DFT results

Q: What does MVS give for Ca₂Co₂N₃ [C2/m]?
A: The density of electronic states g(E) within roughly 0.2 eV on either side of the Fermi level is 0.479 states/eV per atom, the spin polarization near the Fermi level is 1.88 % and the maximum local spin moment is 1.857 Bohr magnetons.

Task: estimate the DFT-r2SCAN result for PtIr3Al4 [Im-3m].
Answer: density of electronic states g(E) within roughly 0.2 eV on either side of the Fermi level 0.505 states/eV per atom

Task: estimate the AM05 result for HfRu₂Cu [P4/mmm] (external pressure of 4 GPa).
Answer: density of electronic states g(E) within roughly 0.2 eV on either side of the Fermi level 1.145 states/eV per atom and Fermi-surface average of v_F 3.304 10⁵ m/s

Q: What does DFT-HSE06 give for PuGe [Pnma] (+1.5% isotropic strain within the (100) plane)?
A: The density of electronic states g(E) within roughly 0.2 eV on either side of the Fermi level is 0.313 states/eV per atom, the spin polarization near the Fermi level is 9.76 % and the maximum local spin moment is 5.016 Bohr magnetons.